First-principles data

| Compound | Case | Theory | Remark | Bader effective charge of the Y being attacked [e] | AIM charge on the departing oxygen atom [e] |
|---|---|---|---|---|---|
| amorphous-phase Y2O3 | reaction Y-O + HBr → Y-Br + H-O of one molecule with one Y-O bond, at a typical 2.21 Å Y–O bond (attacked Y with CN = 6 to O, leaving O bound to 4 Y, angles 100°, 104° and 123° to the bond), bare site without the molecule | r2SCAN+rVV10 | a learned potential made the glass | 2.21 | -1.45 |